First-principles data

Na4TlIn3O8 (R-3m) was studied in r²SCAN, where its highest phonon frequency equals 530 cm-1, its highest longitudinal phonon frequency at gamma equals 530 cm-1, its mean phonon frequency equals 281 cm-1, its Debye temperature of the mean phonon frequency equals 539 K, its widest phonon gap equals 0 cm-1 and its zero point energy equals 52.3 meV/atom.
tetragonal LiGdCl4 (lithium gadolinium chloride) (#88) was studied in r²SCAN, where its isochoric specific heat at 298 K equals 0.455 J/(g K).